hexagonal ScPo(11-20) surface [P63/mmc], 6.0-Å-thick slab by DFT (PBEsol) -> work function φ 3.47 eV
Sb4SSeTe4, neutral Sb vacancy (site 2 of 4) in a sheet, 20-atom cell by revTPSS (remark: doubtful) -> work function φ 5.07 eV
Nb2NiS4Se2, 2D slab by r2SCAN meta-GGA -> work function φ 5.50 eV
Ti2TaMo3, (110) film, about 9 Å thick, with Zr for the outermost Ti by HSE06 hybrid DFT -> work function φ 4.37 eV
tetragonal NbZr4N4(100) surface [I4/m], 3.5-Å-thick slab by r2SCAN meta-GGA -> work function φ 2.76 eV
AgSbGa2S5, Sn substituting for Sb (Sn_Sb) in a sheet, 1-in-4 replacement by r2SCAN meta-GGA (remark: doubtful) -> work function φ 4.08 eV
PuGe3 [Pm-3m], (111) surface, 4.8 Å film by r2SCAN meta-GGA (remark: not the ground state) -> work function φ 3.35 eV
PdZrAs2 [P4/nmm], (100) surface, 5.8 Å film by r2SCAN+D3(BJ) -> work function φ 4.54 eV